Calculated properties

Within r2SCAN+rVV10//rev-vdW-DF2, HCO(ads) → CO(ads) + H(ads) on the Ru(10-11) surface (remark: not checked against measurements) is found to have a reaction energy (each species adsorbed separately) of -0.71 eV.